Calculated properties

[DFT (r2SCAN)] TaMo7 (P4/mmm), -1.6% uniaxial strain along [110]: volume per atom = 15.8 Å³/atom
[SCAN+rVV10] Hf2ZrSe4Te2 (P-3m1): density of states within about 0.2 eV of the Fermi energy = 0.147 states/eV per atom
[hybrid DFT (HSE06)] Zr6RuCd2 (P-62m): density of states within about 0.2 eV of the Fermi energy = 0.707 states/eV per atom, modulus of rigidity (Hill average) = 36.05 GPa, modulus of elasticity (Hill average) = 96.25 GPa, C11 = 148.3 GPa, C12 = 81.68 GPa, C13 = 64.99 GPa
[DFT (r2SCAN)] ordered Hf0.5Zr0.5Nb2MoC3 (Pm): enthalpy of formation = -0.56 eV per atom